compound, system, method, remark, result
hydroxylated (101) face of α-cristobalite (SiO2) bearing 4.9 Q³ silanols per nm², "etch step (*O)SiF3 + CHF3(g) → *OCHF2 + SiF4(g) (CHF3 breaking the last Si-O back bond; once the site has reacted with 2 HF), 1.63 nm² surface cell", HSE06-D3(BJ)//r2SCAN+rVV10, r2SCAN+rVV10 missed its lab check on barriers, E_a (from the adsorbed state) 2.82 eV; relative TS energy (separated reactants = 0) 2.52 eV; ΔE‡_rev (adsorbed products → TS) 2.86 eV; overall activation barrier including desorption (largest uphill energy difference from any state to a later one) 2.82 eV
"Cl-covered Si(001)-2×1, strained by +3.0% in its plane", "reaction GeH4(g) + Cl* → H* + GeH3Cl(g) (exchange with a surface group; the two bonds swap partners) at a surface Si atom, 2.51 nm² cell", ωB97M-V//r2SCAN+rVV10, not checked against measurements, "E_a from the adsorbed state 1.51 eV; saddle-point energy relative to the separated reactants 1.37 eV; ΔE‡_rev (adsorbed products) 1.44 eV; overall barrier height, largest energy difference between any state and a later, higher one, counting desorption 1.51 eV"